Hg2PBr (R3m) by PBE+D3(BJ) => density 7.132 g/cm³, mean distance to the nearest neighbour 2.578 Å, lattice constant a 4.333 Å, lattice constant c 22.00 Å, mean distance from the Br site to its 4 nearest neighbours 2.987 Å